First-principles data

- ordered Al0.25In0.5Ga0.25Te [I222]: DFT-PBE (remark: doubtful: it includes the strain energy of another functional's geometry) ΔE_mix vs. I-42m In3GaTe4 and I-42m Al3GaTe4 65.30 meV/atom